optB88-vdW//rev-vdW-DF2 run on elementary step CH2CHCH2* + * → CH2CHCH* + H* on Rh(100) (remark: the same calculation in rev-vdW-DF2 missed its lab check) finished: activation barrier from the adsorbed reactant = 0.44 eV
r²SCAN+rVV10//rev-vdW-DF2 run on elementary step NbBr5* → NbBr4* + Br* on the Si termination of NbSi2(10-12) at 7.8 nm⁻² Cl precoverage, 1.53 nm² cell (remark: the same calculation in rev-vdW-DF2 missed its lab check on clean surfaces' barriers; the surface itself rearranges; an adsorbed state may be short-lived; the layer has a lower arrangement that the search missed; the layer rearranges into a higher form than its reference, and a lower one may exist) finished: activation barrier from the adsorbed reactant = 0.34 eV
rev-vdW-DF2 run on the reaction CH3CH2CH3* → CH3CH2CH2* + H* on Si-terminated ZrSi2(021) (axes c < a < b) (remark: this method missed its lab check; the barrier may be too low, as DFT didn't follow the whole path) finished: activation barrier from the adsorbed reactant = 1.29 eV, energy of the transition state relative to the gas-phase reactant = 0.99 eV
r²SCAN+rVV10//rev-vdW-DF2 run on reaction AlH3(N(CH3)3)* → AlH2(N(CH3)3)* + H* on Ru(0001) precovered with 2.5 acac per nm², 1.59 nm² cell, acac: acetylacetonate (remark: the same calculation in rev-vdW-DF2 missed its lab check on clean surfaces' barriers) finished: activation barrier from the adsorbed reactant = 0.31 eV, energy of the transition state relative to the gas-phase reactant = -3.37 eV
rev-vdW-DF2 run on the reaction AlCl3* → AlCl2* + Cl* on Al/Cu-terminated η2-CuAl(001) (axes b < c < a) (remark: this method missed its lab check) finished: activation barrier from the adsorbed reactant = 0.56 eV, energy of the transition state relative to the gas-phase reactant = -1.65 eV
optB88-vdW//rev-vdW-DF2 run on SiCl3CH3* fragmentation step giving CH3* + SiCl3* on a Ti5Si3(0001) slab with an Si/Ti mixed termination (remark: the same calculation in rev-vdW-DF2 missed its lab check; the program warned about an electronic state; only an estimate, as no saddle converged) finished: activation barrier from the adsorbed reactant = 0.27 eV, energy of the transition state relative to the gas-phase reactant = -0.81 eV
r²SCAN+rVV10//rev-vdW-DF2 run on reaction CuO(Cp)* → CuO* + (Cp)* on Cu(111) (remark: the same calculation in rev-vdW-DF2 missed its lab check) finished: activation barrier from the adsorbed reactant = 0.59 eV
r²SCAN+rVV10//rev-vdW-DF2 run on elementary step CH2C(O)CHCHCHCH* + * → CH2C(O)CHCHCHC* + H* on Pt(111) (remark: the same calculation in rev-vdW-DF2 missed its lab check) finished: activation barrier from the adsorbed reactant = 0.64 eV
RPBE//rev-vdW-DF2 run on reaction Al(CH3CH(CH2)CH3)2Cl* → Al(CH3CH(CH2)CH3)Cl* + CH3CH(CH2)CH3* on Al/Cu-terminated θ-CuAl2(101) finished: activation barrier from the adsorbed reactant = 0.55 eV, energy of the transition state relative to the gas-phase reactant = 0.33 eV
RPBE//rev-vdW-DF2 run on surface reaction SiH3CH3_ad → SiH2CH3_ad + H_ad on Si-terminated WSi2(112) (tetragonal phase) in the presence of 12.9 coadsorbed O per nm², 1.24 nm² cell (remark: the surface itself rearranges; may include a further rebuilding of the surface) finished: activation barrier from the adsorbed reactant = 1.43 eV, reverse activation barrier from the separately adsorbed products = 1.35 eV, energy of the transition state relative to the gas-phase reactant = 1.47 eV
optB88-vdW//rev-vdW-DF2 run on elementary step SiH2I2(ads) → SiHI2(ads) + H(ads) on PF3-precovered (2.9 nm⁻²) δ-Ni2Si(100) with Ni termination, indexed in the b < a < c setting, 1.05 nm² cell (remark: the same calculation in rev-vdW-DF2 missed its lab check on clean surfaces' barriers; the layer rearranges into a higher form than its reference, and a lower one may exist; a pose with a barely broken bond is lower; an adsorbate has partly split; an adsorbed state may be short-lived; it may split as it lands) finished: activation barrier from the adsorbed reactant = 0.13 eV
optB88-vdW//rev-vdW-DF2 run on Mo(NH2)(CO)4* dissociation to Mo(NH2)(CO)3* + CO* on β-Mo2N(001) (Mo/N termination) (remark: the same calculation in rev-vdW-DF2 missed its lab check; a ligand is bound by another atom than usual; the barrier may be far too high, as the path may not begin at the reactant's lowest pose) finished: activation barrier from the adsorbed reactant = 0.50 eV
optB88-vdW//rev-vdW-DF2 run on elementary step AlH2Br* + * → AlH2* + Br* on W(110) (remark: the same calculation in rev-vdW-DF2 missed its lab check) finished: activation barrier from the adsorbed reactant = 0.47 eV, energy of the transition state relative to the gas-phase reactant = -2.82 eV
r²SCAN+rVV10//rev-vdW-DF2 run on SiCl4* → SiCl3* + Cl* on Si-terminated NiSi2(111) with 15.6 Si/nm² preadsorbed, 1.15 nm² cell (remark: the same calculation in rev-vdW-DF2 missed its lab check on clean surfaces' barriers) finished: activation barrier from the adsorbed reactant = 0.67 eV, energy of the transition state relative to the gas-phase reactant = 0.30 eV, energy of the transition state less that on the clean surface, both relative to the gas = -0.07 eV
optB88-vdW//rev-vdW-DF2 run on reaction Ir(EtCp)(cod)* → Ir(EtCp)* + cod* on Ir(111) precovered with 3.7 CO per nm², 1.61 nm² cell, cod: 1,5-cyclooctadiene (remark: the same calculation in rev-vdW-DF2 missed its lab check on clean surfaces' barriers; the barrier may be too high, as the path starts above the reactants' lowest state; a lower path, on which other bonds change too, may exist; DFT didn't follow the whole path) finished: activation barrier from the adsorbed reactant = 1.93 eV, energy of the transition state relative to the gas-phase reactant = 0.26 eV
rev-vdW-DF2 run on dissociation of adsorbed SiClCH3 into adsorbed SiCH3 and Cl on Mo/Si-terminated tetragonal MoSi2(110) (remark: this method missed its lab check) finished: activation barrier from the adsorbed reactant = 0.01 eV